{"compound": "Si0.5Ge0.5(100)-(2×1), with one H on each dimer atom versus amorphous Si3N4 with 4.3 NH2 and 4.3 NH per nm²", "system": "initial uptake of MoF6 with no inhibitor, precursor at 10 Pa", "method": "transition-state theory on r2SCAN+rVV10 (no better than guessing on published processes)", "remark": "this method missed its lab check on sticking probabilities; first steps on ideal surfaces, not a film's selectivity; one patch of a glass that a learned potential made; the limits are for a further step that takes 1 s or no time; the slab has a lower form; this approach missed its lab check on selectivity; uptake on H-terminated SiGe may be too high", "lower-bound Δlog₁₀(uptake rate) at 250 °C (H-terminated SiGe minus Si3N4)": -7.9, "upper bound on the base-10 logarithm of the ratio of the uptake rate on hydrogen-passivated SiGe to that on Si3N4 at 250 °C": -6.3}